Computed values

Task: estimate the PBEsol result for Ga2BP3 (Imm2).
Answer: lowest optical phonon at the zone centre (negative if imaginary) 104.0 cm⁻¹

Task: estimate the r²SCAN result for ordered Hf0.25Zr0.375Ti0.375Si (Pmm2) (under 6 GPa).
Answer: longest distance from Hf to its first shell of neighbours 3.230 Å and change in volume -4.620 %

Q: What does PBE0 give for ScAu2FeO4 (C2/m) (+1% biaxial strain parallel to (001), zero out-of-plane strain)?
A: The net magnetic moment is 0.00 μB per atom.

Q: What does WC give for MgSnN2 (R-3m)?
A: The formation energy is -0.56 eV per atom.